Formula & System & Method & Remark & Result \\
\hline
an O vacancy with added N near the interface of amorphous HfO2 on amorphous SiO2 & 5.5 Å into the amorphous HfO2 from interface 1 & HSE06 & one site in one model; this method missed its lab check & isotropic part of the 14N hyperfine tensor at the atom with the largest spin, charge state 0 28.5 MHz \\
interstitial W in porous organosilicate glass (SiCOH) (methyl:Si ratio 2:3) & charge 0, mean over cells' lowest sites & r²SCAN & not checked against measurements; the glass is a bond-switching model & solution energy relative to bulk W 5.13 eV; formation energy with μ_W set to the energy of an isolated W atom -2.80 eV \\